Computed values

Task: estimate the HISS result for a film, in (100) orientation, of CaAgCuSi2 (≈8 Å thick, Ag → Pd substitution at the outermost Ag sites).
Answer: average DOS within approximately ±0.2 eV of the Fermi level 0.407 states/eV per atom

Task: estimate the MACE-MPA-0 (machine-learned potential) result for Co2Cu5 (I4/mmm).
Answer: V/N 12 Å3/atom

Task: estimate the BEEF-vdW result for the (010) facet of LiPoO2Br (P2_1/m) (film 8.2 angstroms in thickness) (remark: doubtful: it includes the strain energy of another functional's geometry).
Answer: surface energy σ 0.4 J/m2

Task: estimate the r²SCAN result for CaMg2Zn9 (C2/m).
Answer: unit-cell parameter a 9.065 Å, unit-cell parameter b 5.235 Å, unit cell dimension c 8.861 Å, ρ 5.691 g/cm³, mean NN distance 2.671 Å and conventional-cell β 110.0 °